DFT results

At the DFT-PBEsol level, tetragonal Cd<sub>2</sub>NbRh<sub>3</sub> in P4/mmm, tetragonal shows a formation energy of -0.27 eV per atom.
At the DFT-r2SCAN level, monoclinic BiClS<sub>2</sub>Sr in C2/m, monoclinic shows a hole mass (harmonic mean over directions) of 2.853 m_e.